Calculated properties

Crystal & Symmetry & Theory & Result \\
\hline
NaPrSnS3 & P3m1 & r2SCAN+rVV10 & shear modulus 26 GPa; E 65 GPa \\
W₂Si₃O₁₂ & No. 150 & an optimally tuned hybrid (PBE-based) & tuned SR EXX fraction 45.5 %; spread of the Wannier function used for tuning 0.77 Å² \\